r2SCAN with semicore states run on amorphous In-Ga-Zn oxide (In:Ga:Zn = 3:1:1), Ga atom (bonded to 5 O at 1.85 to 2.31 Å), defect-free, quenched sample 6 (remark: such values missed their lab check; a learned potential made the glass) finished: quadrupole coupling C_Q of ⁷¹Ga = -23.4 MHz
HSE06 on r2SCAN+rVV10 geometries run on non-polar Pbcn phase of HfO₂ with 3.12% of the cations replaced by Al and 3.12% by V, stress-free, one quasi-random Hf30AlVO64 cell (remark: not checked against measurements) finished: calculated band gap (counting any defect levels) = 3.49 eV